Calculated properties

According to GGA-PBEsol, HfZr3Se8 (space group P-43m) (at 2 GPa) has a volume of 22.7 Å^3/atom.

According to Tersoff (force field), rhombohedral Ge7Si3 (space group R3m, rhombohedral) (+1.5% biaxial strain in the (0001) plane) has a total energy per atom referenced to zero strain of 5.861 meV/atom and a mean biaxial stress (tension positive) of 2.785 GPa.

According to GGA-PBEsol, monoclinic TiGe3O8 (space group C2/m, monoclinic) (+2% biaxial strain in the (010) plane, other dimensions held) has a calculated bandgap energy of 1.60 eV.

At the AM05 level, a 2D sheet of Ge2SSe shows a conduction-band effective mass of 0.27 m0.

According to GGA-PBE, monoclinic Fe3Co2Ni (space group P2/m, monoclinic) (+1% biaxial strain in the (100) plane) has a maximum distance from Co to its first-shell neighbors of 2.959 Å and a relative change in the (100) interplanar spacing of -0.782 %.

According to r²SCAN, orthorhombic VOTe (space group Pmn2_1, orthorhombic) (remark: doubtful: it includes the strain energy of another functional's geometry) has a formation energy per atom of -1.44 eV/atom.

According to GGA-PBEsol, hexagonal HfWN2 (space group P-6m2, hexagonal) (+3% uniaxial strain along [1-100], other dimensions held) has a D(E) averaged from about 0.2 eV below to about 0.2 eV above E_F of 0.351 states/eV per atom, a total energy per atom referenced to zero strain of 11.76 meV/atom and a stress along the uniaxial loading direction (positive for tension) of 11.64 GPa.

According to SevenNet-l3i5 (machine-learned potential), monoclinic TiGe2O6 (space group C2, monoclinic) has a volume of 16.3 Å^3/atom.

According to TPSS, tetragonal YNbO4 (space group P-4m2, tetragonal) (remark: doubtful) has an orientationally averaged effective hole mass (harmonic average) of 1.380 m0.

According to GGA-PBEsol, monoclinic Y2Sc2AlN5 (space group Cm, monoclinic) (-3.6% uniaxial strain along [100]) has a length of lattice vector a of 9.759 Å, a unit cell dimension b of 4.651 Å, a c of 7.085 Å, a density of 5.093 g/cm^3, an average nearest-neighbor distance of 2.110 Å and a distance from aluminum to the closest atom in its first coordination shell of 1.991 Å.

According to GGA-PBEsol, monoclinic RuIrCo2 (space group C2/m, monoclinic) (-0.8% uniaxial strain along [010]) has a D(E) averaged from about 0.2 eV below to about 0.2 eV above E_F of 1.430 states/eV per atom, a mean magnitude of the group velocity on the Fermi surface of 3.327 10⁵ m/s, a spin polarisation near the Fermi level of -7.67 % and a largest atomic spin magnetic moment of 1.239 μB.

At the SevenNet-0 (machine-learned potential) level, orthorhombic LiHTe (space group Pmc2_1, orthorhombic) shows a volume of 21.8 Å^3/atom.

According to GGA-PBE, monoclinic MgTiO3 (space group C2/m, monoclinic) (+3% biaxial strain in the (001) plane, other dimensions held) has an average nearest-neighbor distance of 1.929 Å, a distance from magnesium to the closest atom in its first coordination shell of 1.975 Å and a maximum distance from Mg to its first-shell neighbors of 2.034 Å.

According to HSEsol, rutile GeO2 (space group P4_2/mnm, tetragonal) (+3% shear strain between [110] and [001]) has a calculated bandgap energy of 3.04 eV. In the lab, unstrained GeO2 (rutile, P42/mnm) shows an optical gap of 5.35 eV (direct-allowed transition).

According to GGA-PBE, orthorhombic InYAs2N4 (space group Pmm2, orthorhombic) (on the lattice of InYAl2N4) (remark: doubtful) has a D(E) averaged from about 0.2 eV below to about 0.2 eV above E_F of 0.151 states/eV per atom.

At the optB88-vdW level, Mo4S4SeTe3 (space group P3m1) (+3% shear strain between [11-20] and [1-100]) shows a calculated bandgap energy of 0.00 eV.

At the PET-MAD-S 1.6 (machine-learned potential) level, trigonal Na2CuCl3 (space group P-3m1, trigonal) (at 6 GPa) shows a volume of 17.6 Å^3/atom.

At the PET-OMat-S (machine-learned potential) level, rhombohedral MgPt (space group R-3m, rhombohedral) shows a volume of 16.5 Å^3/atom.

According to PET-OMAD-S (machine-learned potential), orthorhombic SnGeS3Se (space group Ima2, orthorhombic) (-1.5% biaxial strain in the (001) plane) has a volume of 21.3 Å^3/atom.

At the rev-vdW-DF2 level, Al4Se3S (space group P3m1) shows a volume of 24.3 Å^3/atom.

At the PBE0@PBE level, rhombohedral MgCdSnGeO6 (space group R3, rhombohedral) (+3% biaxial strain in the (0001) plane, other dimensions held) shows a calculated bandgap energy of 3.38 eV.

At the GGA-PBE level, TiMo (space group Cmmm) (+1% biaxial strain in the (001) plane) shows a D(E) averaged from about 0.2 eV below to about 0.2 eV above E_F of 1.168 states/eV per atom, a mean magnitude of the group velocity on the Fermi surface of 4.482 10⁵ m/s, a total energy per atom referenced to zero strain of 2.022 meV/atom and a mean biaxial stress (tension positive) of 2.367 GPa.

According to SCAN, monoclinic Zr3TiO6Se2 (space group Pm, monoclinic) (at 6 GPa) has a conduction-band effective mass of 2.42 m0.

At the GGA-PBE level, trigonal MgZnO2 (space group P3m1, trigonal) (+1.2% uniaxial strain along [0001]) shows a total energy per atom referenced to zero strain of 0.614 meV/atom and a stress along the uniaxial loading direction (positive for tension) of 1.484 GPa.